fluorite-type SiO2 (Fm-3m, #225) by non-SCC DFTB (tight binding) => relative total energy (P3121 phase taken as zero) 1596 meV/atom